First-principles data

Q: What does r²SCAN give for rhombohedral Hg2Mg2S3Se (11-20) (R3m) (4.2 Å film)?
A: The calculated direct band gap is 2.857 eV.